First-principles data

TaNbTe5 (Pm), at 4 GPa by DFT (PBE) -> calculated band-gap energy 0.0 eV